r2SCAN+rVV10 run on SiBCN (amorphous, 8 at% H, model formula Si₂₈B₂₄N₅₄C₈H₁₀), reaction Si-N + CH3OH → Si-OCH3 + H-N of one molecule with one Si-N bond, a single typical 1.78 Å bond between the attacked Si (bound to 4 N) and the leaving N (bound to 3 Si, angles to the bond 111° and 122°) (remark: this method missed its lab check on reaction energies; the glass is a bond-switching model; this glass's gap and easiest reactions may be those of defects) finished: free energy of reaction (each gas at 1 bar, 25 °C) = 1.16 eV, free energy of reaction (each gas at 1 bar, 400 °C) = 1.91 eV, free energy of reaction (each gas at 1 bar, 900 °C) = 2.88 eV
r2SCAN run on CdTe (F-43m) with I on 6.25% of the Te sites (9.0×10²⁰ cm⁻³), periodic array of neutral dopants, at the undoped r2SCAN+rVV10 lattice (remark: not checked against measurements) finished: change from spin-orbit coupling in the Fermi level's depth in the band (undoped host with as many electrons in rigid bands) = -0.003 eV